{"formula": "O vacancy near the interface of amorphous SiO2 on monolayer MoS2", "case": "4.5 Å into the amorphous SiO2 from interface 1, total charge 0, reaction: Si-Si + H2O → Si-OH + H-Si", "xc": "RPBE", "remark": "one path at one site in one model; may include a change elsewhere in the stack; the products have a lower arrangement; not checked against measurements", "FS energy referenced to the separated reactants, neutral site and gas-phase H2O [eV]": -0.45}